First-principles data

| Crystal | Space group | Case | Functional | Remark | Result |
|---|---|---|---|---|---|
| OH-terminated α-Al2O3(0001) with a bridging-OH coverage of 15.3 per nm² | - | reaction O-H* + ZrCl4 → O-ZrCl3* + HCl (first ligand exchange), A = 1.37 nm² per surface cell | HSE06-D3(BJ)//r²SCAN+rVV10 | not checked against measurements; other bonds change too | reaction energy (from the separated reactants to the separated products) -1.97 eV; reaction energy (from the separated reactants to the adsorbed products, before desorption) -2.68 eV; desorption energy of the gaseous product 0.71 eV |
| MgCl2 bulk | R-3m | etch reaction MgCl2(s) + PMe3(g) → MgCl2(PMe3)(g) | rev-vdW-DF2//r²SCAN+rVV10 | only r2SCAN+rVV10 has a lab check's verdict | overall reaction energy per atom removed 1.36 eV |